Crystal	Symmetry	Method	Result
Ca2AgZn	P2_1/m, monoclinic	DFT (r2SCAN)	ε′(633 nm) -10; imaginary relative permittivity (2nk) at 633 nm 8.4
Mg5TeSe4	P3m1, trigonal	r2SCAN+rVV10	Bader volume averaged over Mg sites 6.9 Å3; Bader volume averaged over Te sites 53.9 Å3; Bader volume averaged over Se sites 46.4 Å3
Ni5ZnSb	P4/mmm, tetragonal	DFT (r2SCAN)	elastic constant C11 203 GPa; elastic constant C12 124 GPa; elastic constant C13 149 GPa; elastic constant C33 239 GPa; elastic constant C44 97.1 GPa; elastic constant C66 94.0 GPa
Rb4IrO4	I4/m, tetragonal	DFT (r2SCAN)	heat of formation -1.34 eV/atom